DFT results

compound  space group  case  functional  remark  result
the second transition state in the aqueous cleavage of the Si-N bond of Si(NH2)(OH)2-N(SiH3)2 (a cluster model of silicon nitride) by OH⁻  -  3 further explicit waters, etchant at 1 mol/L, associative path; at this point: H transfer  B3LYP-D4/C-PCM  -  Si-N bond distance (bond to the leaving group) 1.781 Å; imaginary frequency (absolute value) 930 cm^-1
monoclinic HfO2  No. 14  complex of a substitutional F impurity at the O site and a missing O atom, charge 0, spin 1/2, on the O site with 4 Hf at a mean 2.20 Å and the O site with 3 Hf at a mean 2.08 Å, about C1 symmetry, nucleus: Hf with 6 O at 2.04 to 2.25 Å, 3.29 Å from the atom with the most spin  r²SCAN on HSE06 geometries  hardly checked against measurements for such a metal; the orbital term is left out, and may be large; the isotropic part lacks core polarization  Hf-177 isotropic HFCC 48.4 MHz; ¹⁷⁷Hf dipolar HFC A_dip (A∥ = A_iso + 2A_dip) 4.63 MHz
Ta2PdSe6  No. 12  r2SCAN structure, axes b < c < a  HSE06  without dispersion, so weakly bound layers or chains may lie too far apart  ρλ (constant λ, from direction-averaged σ) 90.5 ×10⁻¹⁶ Ω m²
amorphous indium gallium oxide (1:1 In:Ga) with one O replaced by Cl  -  at an O site originally bonded to Ga at 1.85 Å, Ga at 1.88 Å, Ga at 2.04 Å, Fermi level at the conduction band minimum, against ½Cl2 and ½O2  HSE06  a learned potential made the glass; not checked against measurements; one site in one model; the ion has left its site, so it's more like an interstitial near a neutral vacancy; includes a lasting rearrangement of the glass  E_f (q = -1) 4.00 eV